First-principles data

At the HSEsol level, AlB2PAs2 (space group Imm2, no. 44) (+2.4% [010] uniaxial strain) shows a calculated min. direct gap of 1.827 eV.

At the HSE06 level, CaHP (space group Pnma, no. 62) shows a calculated energy band gap of 1.47 eV.

At the PBEsol level, InAl2NSb2 (space group Cm, no. 8) (same cell size and shape as InGa2NSb2) (remark: without LO-TO splitting) shows a highest Γ-point phonon frequency of 630 cm-1.

According to PBEsol, K2CaZrS4 (space group P2/m) (remark: without LO-TO splitting) has a highest Γ-point phonon frequency of 305 cm-1.

According to r2SCAN, CaAg5 (space group F-43m, no. 216) has a length of lattice vector a of 7.816 Å, a calculated density of 8.060 g cm⁻³ and an average nearest-neighbor distance of 2.916 Å.

At the WC level, AuLaO2 (space group R-3m, no. 166) shows a volume of 19.2 A^3/atom.

At the vdW-DF2 level, HfCu5Al4 (space group P4/mmm) shows a formation energy per atom of -0.16 eV/atom.

According to revTPSS, ordered CuAl0.5Ga0.5O2 (space group P-3m1, no. 164) ((1+1) SL) (remark: doubtful) has a hole effective mass (harmonic mean over directions) of 4.144 mₑ.

According to HSE06, Ca2PdAgP2 (space group P-6m2, no. 187) has a calculated energy band gap of 0.00 eV.

According to PBEsol, PbGe2Si3N8 (space group R-3m, no. 166) (remark: doubtful) has a low-frequency dielectric constant of 16.4.

At the HSE06 level, Si2N2O (space group Cmc21) (+1.6% biaxial strain in the (100) plane) shows a calculated min. direct gap of 6.418 eV.

According to HSE06, Mg2ZnO3 (space group I4/mmm, no. 139) (-2.4% [110] uniaxial strain) has a calculated min. direct gap of 5.213 eV.